compound, symmetry, case, theory, remark, CBM effective mass [m0]
MgZnPb2P4O16, #12, on the lattice of MgZnSn2P4O16, r2SCAN, -, 0.61
Hf2Pt2S3Se5, Pm, -, r²SCAN+rVV10, -, 0.46
LiAgIn2Se4, I-4, +2% biaxial strain in the (100) plane, LDA, -, 0.10
C4F6, #166, at 6 GPa, LDA, doubtful, 2.53
NbS2H, R3m, -, r²SCAN+D3(BJ), -, 0.72
Mg3Cd2ZnSe6, #115, -, r2SCAN, -, 0.17
cubic perovskite TlMnF3, -, -, PBEsol, -, 0.48
AgReO4, #110, -, HSE06, doubtful: it relaxed to a cell whose proportions differ from the given one's by over 8%, 2.38
C6H2B2Cl2Se4, P-1, "-3% biaxial strain in the (001) plane, other dimensions held", r²SCAN+D3(BJ), -, 1.11
C4H10N2S4, P21/c, +4.5% shear strain between [010] and [001], rVV10, -, 1.42
KYHfTiO6, #216, -, r2SCAN, -, 0.55
Ti3Pt2NiSi3, Cm, -, SCAN+rVV10, doubtful, 2.62